First-principles data

derived from r²SCAN and from diffusion Monte Carlo on cohesion (with LDA's fixed nodes) predicts that Ba<sub>2</sub>B<sub>10</sub>O<sub>17</sub> (P-1, #2) has an E<sub>coh</sub>/V (DMC) of 0.617 eV/Å³.
derived from r²SCAN and from diffusion Monte Carlo on cohesion (with LDA's fixed nodes) predicts that cubic MgO<sub>2</sub> has an E<sub>coh</sub>/V (DMC) of 0.447 eV/Å³.
derived from r²SCAN and from diffusion Monte Carlo on cohesion (with LDA's fixed nodes) gives Y<sub>2</sub>O<sub>2</sub>(O<sub>2</sub>) (C2/m, #12) an E<sub>coh</sub>/V (DMC) of 0.512 eV/Å³.
derived from r²SCAN and from diffusion Monte Carlo on cohesion (with LDA's fixed nodes) gives tetragonal BaO<sub>2</sub> an E<sub>coh</sub>/V (DMC) of 0.272 eV/Å³.
derived from r²SCAN and from diffusion Monte Carlo on cohesion (with LDA's fixed nodes) predicts that ScAlO<sub>3</sub> perovskite (Pnma, #62) has an E<sub>coh</sub>/V (DMC) of 0.722 eV/Å³.
derived from r²SCAN and from diffusion Monte Carlo on cohesion (with LDA's fixed nodes) predicts that MgSb2O6 (P42/mnm) has an E<sub>coh</sub>/V (DMC) of 0.418 eV/Å³.
derived from r²SCAN and from diffusion Monte Carlo on cohesion (with LDA's fixed nodes) predicts that tetracalcium phosphate (Ca<sub>4</sub>O(PO<sub>4</sub>)<sub>2</sub>) has an E<sub>coh</sub>/V (DMC) of 0.436 eV/Å³.
derived from r²SCAN and from diffusion Monte Carlo on cohesion (with LDA's fixed nodes) gives CaAl<sub>12</sub>O<sub>19</sub> (P6<sub>3</sub>/mmc, #194) an E<sub>coh</sub>/V (DMC) of 0.703 eV/Å³.
derived from r²SCAN and from diffusion Monte Carlo on cohesion (with LDA's fixed nodes) predicts that Al<sub>4</sub>B<sub>6</sub>O<sub>15</sub> (R3, #146) has an E<sub>coh</sub>/V (DMC) of 0.677 eV/Å³.
derived from r²SCAN and from diffusion Monte Carlo on cohesion (with LDA's fixed nodes) predicts that olivine-type MgAl<sub>2</sub>S<sub>4</sub> has an E<sub>coh</sub>/V (DMC) of 0.226 eV/Å³.
derived from r²SCAN and from diffusion Monte Carlo on cohesion (with LDA's fixed nodes) predicts that α-Al2O3 (R-3c) has an E<sub>coh</sub>/V (DMC) of 0.760 eV/Å³.